r2SCAN run on InAlS₂ (indium aluminum sulfide) (C2), (100) face, d_slab = 5.0 Å finished: IP = 5.87 eV
HSE06 run on InTaO₄ (indium tantalum oxide) (Cmmm), (100) face, d_slab = 10.1 Å finished: IP = 7.32 eV
LAK run on HfSnS₄ (hafnium tin sulfide), P dopant on a S site (next to 1 Hf and 2 Sn) in a sheet, with 12.5% phosphorus (remark: doubtful) finished: IP = 6.76 eV
r2SCAN run on SrCaCu₂As₂ (strontium calcium copper arsenide) (P3̄m1), (112̄0) face, d_slab = 4.2 Å finished: IP = 3.72 eV
r2SCAN run on Rb₂CdF₄ (rubidium cadmium fluoride) (I4/mmm), (001) face, d_slab = 20.7 Å finished: IP = 6.07 eV
TM run on I1 O6 Pt1 Rb1(112̄0) surface (P312), d_slab = 10.4 Å finished: IP = 6.01 eV
HSE06 run on Ag2HgI4 (I-42m), (101) surface, 5.7 Å film finished: IP = 6.61 eV
BEEF-vdW run on Cd₃ZnS₄ (cadmium zinc sulfide) (R3m), (112̄0) face, d_slab = 10.1 Å finished: IP = 6.24 eV